Crystal; Case; Functional; Remark; Segregation energy vs. lowest-energy bulk site in Ru (E_seg < 0: bound) [eV]
S interstitial at the asymmetric 70° (10 -6 -4 1)/(8 -6 -2 -9) grain boundary in hcp Ru; site no. 25 of 76 in order of increasing energy from a machine-learning potential, 0.99 solutes per nm²; DFT-r2SCAN; not checked against measurements; -1.95